First-principles data

| Crystal | Symmetry | System | Method | Remark | Surface energy [J/m2] |
|---|---|---|---|---|---|
| KLi2F3 | I4/mmm | (100) surface, 5.6 Å film | HSE06 | - | 0.4 |
| L12 Pt3Ag (311) surface | Pm-3m | 4.8 Å film | r2SCAN+SOC | - | 1.7 |
| Sc4FeGa (110) surface | C2/c | 12.5 Å film | r2SCAN | - | 1.1 |
| Zr6PdTe2 (10-10) surface | P-62m | 13.3 Å film | r2SCAN | - | 1.3 |
| Mg5Ga2 (001) surface | C2/c | 11.3 Å film | HSE06 | doubtful: it includes the strain energy of another functional's geometry | 0.8 |
| orthorhombic AgInSe2 (100) surface | - | 14.6 Å film | PET-OMat-S+D3(BJ) (machine-learned potential) | - | 0.4 |
| MnTiVS4 (010) surface | Cm | 6.5 Å film | PET-OMat-S (machine-learned potential) | - | 0.6 |
| BaYNO (010) surface | Pca21 | 8.4 Å film | r2SCAN+rVV10 | - | 0.5 |
| Mg4ScRh5 (110) surface | P4/mmm | 8.8 Å film | r2SCAN | - | 1.7 |
| SrCa3Zn2 | P4/mmm | (101) surface, 14.3 Å film | HSE06 | doubtful: it includes the strain energy of another functional's geometry | 0.7 |
| Sc2Sb | P4/nmm | (101) surface, 3.7 Å film | r2SCAN | - | 1.5 |
| Ir2CuZn (110) surface | P4mm | 7.7 Å film | BEEF-vdW | doubtful: it includes the strain energy of another functional's geometry | 2.1 |